Calculated properties

CsAgV2Cl8 (P-3) by r²SCAN+U+rVV10 → occupation n_3p per Cl atom 5.5, band center ε_3p − E_VBM of occupied Cl states -3.07 eV